formula  space group  system  theory  remark  result  measured
orthorhombic AuIrWV  Pmmm, no. 47  -  MS0  -  mean atomic volume 14.5 Å³ per atom  -
CdAlGaSe3Te  P1  +3% biaxial strain in the (100) plane  SOGGA  -  mean atomic volume 27.5 Å³ per atom  -
rhombohedral Ga4Pt2Sc  R-3m, no. 166  -  hybrid DFT (HSE06)  -  calculated Eg 0.00 eV  -
hexagonal NaBC  P63/mmc, no. 194  +3% biaxial strain in the (0001) plane  DFT (LDA)  -  mean atomic volume 9.6 Å³ per atom  -
tetragonal NbTiPb2O6  P4/mmm, no. 123  -  CHGNet 0.3.0 (machine-learned potential)  -  min. optical phonon freq. at Γ (imag. as negative) -121.7 1/cm  -
rhombohedral Si5C3  R3m, no. 160  -2% uniaxial strain along [0001]  DFT-PBEsol  without LO-TO splitting  highest-frequency Γ mode without LO–TO splitting 858 1/cm  -
tetragonal AgNi2Cr  P4/mmm, no. 123  at 10 GPa  MACE-MPA-0 (machine-learned potential)  -  mean atomic volume 12.2 Å³ per atom  -
trigonal Al4NP2Sb  P3m1, no. 156  -  hybrid DFT (HSE06)  -  min. optical phonon freq. at Γ (imag. as negative) 52.95 1/cm  -
tetragonal NiRu2W  I4/mmm, no. 139  -  AM05  -  average DOS within approximately ±0.2 eV of the Fermi level 1.043 states/eV per atom; average Fermi velocity 4.002 10⁵ m/s  -
orthorhombic PtNb5  Cmmm, no. 65  -  hybrid DFT (HSE06)  -  θD from elastic constants 333.3 K  -
tetragonal CdZnCuMgSe4  I-4, no. 82  -  GAM  -  average DOS within approximately ±0.2 eV of the Fermi level 0.818 states/eV per atom  -
orthorhombic indium orthoarsenate  Cmmm, no. 65  -  hybrid DFT (HSE06)  doubtful: it includes the strain energy of another functional's geometry  enthalpy of formation -1.34 eV atom⁻¹  InAsO4 (phase not stated): formation enthalpy -233.8 kcal/mol (298 K)